We ran HSE06+D3(BJ)//r²SCAN+rVV10 on a 6-atom Mn cluster on bare GaN(10-10) (lowest form found, unreacted with the surface) (remark: the same calculation in r2SCAN+rVV10 missed its lab check; a larger cell may hold a lower, longer shape; the flat form isn't level) and found that its energy gain per atom on clustering of isolated adatoms (positive if clustering is favourable) is 0.31 eV, its average energy per atom needed to remove all atoms of the cluster from the surface to vacuum as free atoms is 2.55 eV and its E_4 + E_2 − E$_{N}$ (adsorbed clusters, N the total number of atoms) is 1.16 eV.

When H at the Rh/TaN coincidence phase boundary, (111) plane of Rh against the Ta-terminated (0001) plane of WC-type TaN (one solute atom per 1.00 nm², matched at 16:13 surface cells, rotated by 13.9°, TaN strained by 1.5% and 1.5%) is calculated with DFT (PBEsol) (remark: not checked against measurements; an idealized interface, with no sites tried inside the TaN), the min E$_{seg}$ vs. interstitial solute in bulk Rh (E$_{seg}$ < 0: segregation favored) is -0.34 eV.

When a (001) superlattice of rutile TiO2 and HfO2 (3 and 1 cation planes in turn, stress-free, space group Imma) is calculated with DD-PBE0 on r²SCAN+rVV10 geometries (remark: not checked against measurements), the calculated E$_{g}$ is 3.5 eV.

When an In atom (bonded to 5 O; 3.27 Å from the defect) at an O vacancy holding one H (charge -1; as H on metal; the missing O was bonded to 1 In and 3 Zn; nearest metals In at 1.4 Å, Zn at 2.2 Å, Zn at 2.4 Å, Zn at 3.0 Å and In at 3.2 Å) in amorphous InGaZnO4 is calculated with r2SCAN meta-GGA (remark: not checked against measurements; a learned potential made the glass; metals trap two of the electrons, and in HSE06 such forms are almost never as stable as charge +1; includes a lasting rearrangement of the glass; without the cell's charged background, about 0.2 eV higher per unit of positive charge; with the core hole its sign may differ), the initial-state ΔBE(In 1s) vs. the In mean in the defect-free film is 0.30 eV and the In 1s binding energy shift in the initial-state approximation, relative to the same atom without the defect is -0.03 eV.

When HfCl4 adsorbed on SiO$_{2}$ (amorphous, Si-CH$_{3}$ surface density 4.1/nm²) (1.45 nm² cell) is calculated with optB88-vdW//r²SCAN+rVV10 (remark: not checked against measurements; one patch of a glass that a learned potential made; the slab may have a lower form), the adsorption energy of the intact molecule, negative when bound is -0.99 eV.

We ran r2SCAN meta-GGA on an O atom (bonded to 2 Ga and 1 Zn; to 2 Ga without the defect; 2.29 Å from the defect) at an O vacancy holding one H (charge +1; as H on metal; the missing O was bonded to 1 Ga and 3 Zn; nearest metals Zn at 1.7 Å, Zn at 1.8 Å, Zn at 2.6 Å, Ga at 3.2 Å and Ga at 3.2 Å) in amorphous Ga-Zn oxide (Ga:Zn = 1:1) (remark: not checked against measurements; a learned potential made the glass; includes a lasting rearrangement of the glass; without the cell's charged background, about 0.2 eV higher per unit of positive charge; with the core hole its sign may differ) and found that its initial-state ΔBE(O 1s) vs. the O mean in the defect-free film is 0.10 eV and its O 1s binding energy shift in the initial-state approximation, relative to the same atom without the defect is 0.65 eV.

We ran HSE06 hybrid DFT on the point defect Ru$_\text{Hf}$ in m-HfO$_{2}$ (charge -3, spin 1/2, about C1 symmetry, nucleus: O with 3 Hf at 2.04 to 2.15 Å, 3.13 Å from the atom with the most spin) (remark: this charge is never the stable one) and found that its principal component of A(¹⁷O) with the smallest absolute value is -7.56 MHz, its ¹⁷O principal hyperfine coupling constant (middle by magnitude) is -7.61 MHz, its ¹⁷O A-tensor eigenvalue of largest magnitude is -14.2 MHz and its core contribution to the ¹⁷O Fermi contact term is 1.47 MHz.

When XeF$_{2}$ on bare tetragonal rutile SnO$_{2}$(110) (coverage 0.78 per nm², intact) is calculated with rev-vdW-DF2//r²SCAN+rVV10 (remark: not checked against measurements; depends on the slab's thickness; at best metastable, as a reacted form is lower in r2SCAN+rVV10), the energy of adsorption, negative when adsorption is favorable is -0.98 eV.

We ran CCSD(T)//ωB97X-D3(BJ) on the reaction YBr$_{2}$(NH$_{2}$)(g) → YBr(NH$_{2}$)(g) + Br(g) (remark: not checked against measurements) and found that its D_0 is 4.75 eV.

When a Zn atom (bonded to 4 O; 3.90 Å from the defect) at an O vacancy holding two H (charge +2; as one H on metal and a hydroxyl; the missing O was bonded to 1 In, 1 Ga and 2 Zn; nearest metals In at 2.0 Å, Zn at 2.2 Å, Zn at 2.4 Å, Ga at 2.6 Å and Zn at 3.5 Å) in amorphous indium gallium zinc oxide with an atomic ratio of In:Ga:Zn = 1:1:2 is calculated with LAK on r²SCAN geometries (remark: such values missed their lab check; a learned potential made the glass; includes a lasting rearrangement of the glass), the C_Q(⁶⁷Zn) is 11.2 MHz.

We ran HISS on the V$_\text{N}$–Mg$_\text{Si}$ pair in beta-Si$_{3}$N$_{4}$ (on the N site with 3 Si neighbours at a mean 1.73 Å, net spin 1 μB at charge 0 and 0 μB at charge -1) (remark: one charge is never the lowest (negative U); from an extrapolated curve; such barriers missed their lab check, and real ones can be far lower) and found that its classical electron capture barrier at charge 0 from the configuration coordinate diagram is 2.12 eV, its Marcus-theory energy barrier to electron capture, initial charge 0 is 1.49 eV, its classical activation energy for hole capture at charge -1, from the CC diagram is 0.00 eV and its Marcus activation energy for hole capture by the defect in charge state -1 is 0.01 eV.

When a single Mo adatom on clean α-MoO$_{3}$(010) (unreacted with the surface) is calculated with r²SCAN+rVV10 (remark: this method missed its lab check), the E$_{bind}$ vs. free atom (> 0 if bound) is 4.82 eV.

We ran DFT-LDA on Y-doped wurtzite Al$_{0.75}$Sc$_{0.25}$N with Y on 16.7% of cation sites ((0001) film at -3% biaxial strain, one quasi-random Al28Sc12Y8N48 cell, uniform polarization reversal through the layered hexagonal structure) and found that its spontaneous polarisation along c, taken as half the switched charge is 118.8 μC/cm2.

We ran PBEsol ΔSCF on r²SCAN geometries on a vacancy of In next to a vacancy of P in zinc-blende InP (F-43m) (charge 0, atom: P with 4 In at 2.52 to 2.61 Å, 4.2 Å from the defect) (remark: such values missed their lab check, which had only other elements; one k-point can split like atoms by about 0.3 eV) and found that its E$_{B}$(P 2p) − E$_{B}$(P 2p, perfect crystal) is 0.28 eV.

We ran harmonic transition-state theory on rev-vdW-DF2 on the reaction Ti(CH3CH(CH3)O)4(NH)* → Ti(CH3CH(CH3)O)4* + NH* on N/Ti-terminated TiN(100) (remark: this method missed its lab check on barriers; the barrier may be too low, as DFT didn't follow the whole path) and found that its log₁₀ of the forward rate constant k$_{f}$ (s⁻¹) at 200 °C is -5.4, its log₁₀ of the forward rate constant k$_{f}$ (s⁻¹) at 300 °C is -2.3, its log₁₀ of the forward rate constant k$_{f}$ (s⁻¹) at 400 °C is -0.1 and its log10 of the reverse rate coefficient in s⁻¹ per surface site at 300 °C, for unit coverages of the reacting species is 3.5.

We ran ωB97M-V/SMD//B3LYP-D4 on the aqueous cleavage of the B-O bond of [B(OH)3-OSiH3]⁻ (a cluster model of borosilicate glass) by HF with H3O⁺ (3 further explicit waters, etchant at 1 mol/L, its parts already together, dissociative path) (remark: this method missed its lab check) and found that its contribution of the gas-phase electronic energy to Δ‡G at T = 25 °C is 47.5 kJ mol⁻¹, its continuum solvation term of the activation Gibbs energy ΔG‡ at 25 °C is -23.8 kJ mol⁻¹, its ΔZPE term of the free-energy barrier ΔG‡ at 25 °C is 0.5 kJ mol⁻¹, its thermal enthalpy term in the activation free energy at 25 °C is -4.1 kJ mol⁻¹ and its −TΔS‡ at 25 °C is 10.1 kJ mol⁻¹.

When the removal of one surface atom as TiF4(g) on surface obtained by adsorbing 7.8 HF per nm² on the bare (101) face of anatase TiO$_{2}$ (1.16 nm² cell) is calculated with RPBE//r²SCAN+rVV10 (remark: not checked against measurements; a rebuilt layer, which a real surface needn't reach; an upper bound), the ΔE$_{removal}$ at the most favorable site found, with any ligands drawn from the surface is 1.31 eV.

When H interstitial in amorphous In-Ga-O (In:Ga = 2:1) (180-atom sample no. 6, Fermi level at the conduction band minimum, against ½H2) is calculated with DD-PBE0 (remark: a learned potential made the glass; the activation energy is too high, to judge by measurements), the formation energy of the most stable site plus percolation barrier for migration, charge +1 is 0.56 eV.

When the (111) intrinsic stacking fault in Ag (Fm$\bar{3}$m) (under 2% tensile biaxial strain in the plane) is calculated with PBEsol on r²SCAN geometries (remark: not checked against measurements), the fault energy per unit area is 32.2 mJ/m².

When the point defect Mg$_\text{Al}$ in α-Al$_{2}$O$_{3}$ (charge +1, spin 1, about C1 symmetry, nucleus: Al with 6 O at 1.82 to 1.98 Å, 1.87 Å from the atom with the most spin) is calculated with HSE06 hybrid DFT (remark: the isotropic part lacks core polarization), the isotropic ²⁷Al HFCC is -11.6 MHz and the ²⁷Al anisotropic hyperfine constant b (A∥ = a + 2b) is 0.49 MHz.

When bis(ethylcyclopentadienyl)ruthenium adsorbed on a full inhibitor layer of butylamine (bound by BuNH2 → C4H10N* + ½ H2; 6.1 per nm²), less one molecule per cell, on Cu(111) (clean surface) (1.48 nm² cell) is calculated with optB88-vdW//r²SCAN+rVV10 (remark: not checked against measurements), the adsorption energy of the intact molecule, negative when bound is -1.02 eV.

When iPrOH adsorbed on hydroxylated hexagonal La2O3(0001), with 10.0 OH per nm² (coverage 0.83 per nm², intact) is calculated with r²SCAN+rVV10 (remark: one of several forms of this termination; the surface is metastable, as it has a lower form), the distortion energy of the surface on adsorption is 0.29 eV, the adsorbate preparation energy is 0.29 eV, the interaction energy of adsorbate and substrate frozen in their adsorbed geometries is -1.77 eV and the nonlocal dispersion contribution to the adsorption energy is -0.31 eV.

When one He atom in Al$_{3}$O$_{3}$N (amorphous) (at one cell's lowest site, centred 2.54 Å from the nearest atom of the undisturbed glass, closest contact He to O 2.57 Å, at rest) is calculated with r²SCAN+rVV10 (remark: a learned potential made the glass), the highest harmonic eigenfrequency of the guest with the glass immobilised is 340 cm^-1, the 2nd highest harmonic frequency from the guest-only partial Hessian is 220 cm^-1 and the 3rd highest harmonic frequency of the guest (host atoms fixed) is 160 cm^-1.

When a free-standing 2.18 nm thick (111) film of NiSi2 (Fm-3m) (21 atomic layers, both faces Si-terminated and cut 0.78 Å above the next Ni layer, 300 K, current along [1-21]) is calculated with PBEsol on rescaled r²SCAN geometries (remark: not checked against measurements), the Sharvin conductance per unit width with E$_{F}$ shifted by -0.2 eV is 12.7 G₀/nm, the Sharvin conductance per unit width with E$_{F}$ shifted by -0.1 eV is 13.2 G₀/nm, the Sharvin conductance per unit width with E$_{F}$ shifted by +0.1 eV is 15.7 G₀/nm and the Sharvin conductance per unit width with E$_{F}$ shifted by +0.2 eV is 17.1 G₀/nm.